{"compound": "GaSrB2S2O4", "space_group": "P-1, no. 2", "method": "r²SCAN", "remark": "doubtful: the cell and its end members may not have kept one structure", "energy of mixing from SrGaB2O6 and SrGaB2S6 in the R-3 structure [meV/atom]": -75.30}